Computed values

formula; symmetry; functional; volume [A^3/atom]
barium lanthanum oxide (BaLa₂O₄); P1, No. 1; HSEsol; 19.9
AsF₁₀N; P4/n, No. 85; rev-vdW-DF2; 13.5
ILa₇NaO₃₂Ta₇; P1, No. 1; r2SCANh; 13.6
barium lead titanium oxide (Ba₃Pb₂TiO₉); P3̄m1, No. 164; HSE06; 14.5